Simulation summary

An added Ta atom (bonded to 6 O at 1.86 to 2.35 Å and 1 N at 2.17 Å; 2.4 Å into the amorphous Al2O3 from the electrode's outer plane) at Ta on Al's site (2.4 Å into the amorphous Al2O3 from the electrode's outer plane) in a stack of amorphous Al2O3 between TaN(001) electrodes with 4.8 more O per nm² was studied in LAK ΔSCF on r2SCAN geometries (remark: atoms' shifts narrowly missed their lab check; one small model of the interface; the stack has a lower, rebuilt form; a final state screened by an electron from the metal, up to 1 eV under the poorly screened one), where its Ta 4f binding-energy shift from gaseous TaF₅ (Fermi-level reference for the solid, vacuum-level reference for the gas) equals -9.63 eV and its Ta 4f core-level shift relative to the mean binding energy inside the defect-free electrode equals 2.02 eV.